Calculated properties

## Ni1 O2 Sb1 (space group C2221), (110) facet, slab thickness = 8.8 Å
DFT-PBEsol results
specific surface energy: 0.33 J m-2

## Ga1 Rh1 Sr2 (space group R3m), (11-20) facet, slab thickness = 10.7 Å
hybrid DFT (HSE06) results
remark: doubtful: it includes the strain energy of another functional's geometry
specific surface energy: 0.66 J m-2

## Al1 Na1 Se2 (space group C2/c), (010) facet, slab thickness = 4.4 Å
DFT (r2SCAN) results
specific surface energy: 0.15 J m-2

## In4AlPAs4 (space group I-4m2), (100) surface, 8.4 Å film
DFT-PBEsol results
specific surface energy: 0.61 J m-2

## K4AgCl5 (space group I4), (100) surface, 19.1 Å film
r2SCAN+D4 results
remark: doubtful: it includes the strain energy of another functional's geometry
specific surface energy: 0.24 J m-2

## Ca1 Mn2 Sb2 (space group P-3m1), (11-20) facet, slab thickness = 4.2 Å
SevenNet-l3i5 (machine-learned potential) results
remark: not the ground state
specific surface energy: 0.49 J m-2

## Ga1 Ni1 V4 (space group Cmmm), (100) facet, slab thickness = 7.8 Å
DFT (LDA) results
remark: doubtful: it includes the strain energy of another functional's geometry
specific surface energy: 2.66 J m-2

## Bi1 Sb3 Te6 (space group Imm2), (100) facet, slab thickness = 4.3 Å
r2SCAN+SOC results
remark: doubtful: it includes the strain energy of another functional's geometry
specific surface energy: 0.13 J m-2